DFT results

K2ZrCl4Br2 in I4/m by HSE06 → theoretical band-gap energy 4.60 eV